DFT results

adsorbed AlHBr2 on Mo(110) | r²SCAN+rVV10//rev-vdW-DF2 (remark: the same calculation in rev-vdW-DF2 missed its lab check on binding energies; some starts fell apart, so it may be short-lived) | free energy of adsorption with harmonic vibrational contributions at 200 °C and 10 Pa: -1.93 eV | free energy of adsorption with harmonic vibrational contributions at 300 °C and 10 Pa: -1.67 eV | free energy of adsorption with harmonic vibrational contributions at 400 °C and 10 Pa: -1.41 eV
C2H6 adsorbed on Si-terminated tetragonal MoSi2(112) | r²SCAN+rVV10//rev-vdW-DF2 (remark: the same calculation in rev-vdW-DF2 missed its lab check on binding energies) | free energy of adsorption with harmonic vibrational contributions at 200 °C and 10 Pa: 0.71 eV | free energy of adsorption with harmonic vibrational contributions at 300 °C and 10 Pa: 0.90 eV | free energy of adsorption with harmonic vibrational contributions at 400 °C and 10 Pa: 1.08 eV